Crystal	System	Method	Remark	Segregation energy at the most stable site, relative to the most stable site in bulk Ir (negative = bound) [eV]
Ti at the Σ3(111)[1$\bar{1}$0] coherent twin boundary in fcc Ir	GB solute coverage = 1.3 atoms nm⁻²	DFT-r2SCAN	this method missed its lab check	-0.14